When an atomically thin sheet of ordered GaSe0.5S0.5 [P3m1] (3 ML) is calculated with DFT (PBEsol), the calculated min. direct gap is 1.478 eV.
When the (001) face of B1 aluminium nitride (10.1 Å thick) is calculated with DFT (PBE), the ionization energy is 4.76 eV. When AlN (P63mc) is measured, the ionisation energy is 9.5 eV (air-exposed epitaxial film, unchanged after sputter and anneal, synchrotron ARUPS).
We ran PET-OMat-S (machine-learned potential) on a neutral Si self-interstitial (Si_i) in ordered Ge0.5Si2.5N4 [Pm] (28 atoms per supercell, pure elements as reference) and found that its defect formation energy is 5.22 eV.
When ordered GeS0.2Se0.4Te0.4 [Cm] is calculated with DFT (PBEsol), the average volume per atom is 23.0 Å³/atom.
When MgZn2S3 [Cc] is calculated with MACE-MPA-0 (machine-learned potential), the average volume per atom is 21.2 Å³/atom.
We ran r2SCAN+rVV10 on the (100) face of anti-K2NiF4-type Ca4P2O (4.5 Å thick) and found that its surface energy is 0.89 J/m².
We ran DFT (PBE) on InGaS3 [R3c] (remark: doubtful: it includes the strain energy of another functional's geometry) and found that its ΔHf is -0.50 eV/atom.
We ran DFT (PBEsol) on a P atom occupying an O lattice site (P_O) (site 1 of 3) in KLaTa2O6 [Cmmm] (1 in every 18 substituted) and found that its DOS within ~0.4 eV of EF is 0.296 states/eV per atom.
We ran MACE-MPA-0 (machine-learned potential) on La4AsN3 [Pm-3m] and found that its Debye temperature derived from elastic moduli is 349.0 K.
When the (10-10) face of ZnNiTe2 [P-3m1] (14.6 Å thick) is calculated with r2SCAN meta-GGA, the WF is 4.90 eV.
We ran PET-OMAD-S (machine-learned potential) on the (11-20) face of TiCrC2 [R-3m] (8.8 Å thick) and found that its surface energy is 2.93 J/m².
When neutral interstitial H (H_i) in CrB-type zirconium monosilicide (supercell of 24 atoms) is calculated with DFT (PBE) (remark: doubtful: the average over energy may be far from the value at the Fermi level itself, and can even change the other way), the DOS within ~0.4 eV of EF is 0.340 states/eV per atom.